First-principles data

The Ga_Cd defect (site 1 of 3) in trigonal CdZnSSe (P3m1, #156) (substitution level 1/9) was studied in DFT (LDA), where its unit-cell parameter a equals 3.988 Å, its lattice constant c equals 19.68 Å and its relative change in volume per atom equals 0.007 %.
Ga substituting for Si in tetragonal WSi2 (I4/mmm) (25% Ga) was studied in DFT-PBEsol, where its unit-cell parameter a equals 3.211 Å, its lattice constant c equals 8.014 Å, its mean distance between the dopant and its 10 nearest neighbours equals 2.647 Å and its relative change in volume per atom equals 2.914 %.
cubic Si5C3 (P-43m, #215) was studied in DFT-PBE, where its unit-cell parameter a equals 4.671 Å, its D_calc equals 2.875 g cm⁻³, its nearest-neighbor distance averaged over all atoms equals 2.000 Å and its mean Si–neighbor distance (4 nearest neighbors) equals 2.061 Å.
Within DFT-PBEsol, MgGdGa (P-62m) is found to have a unit-cell parameter a of 7.249 Å and a lattice constant c of 4.419 Å.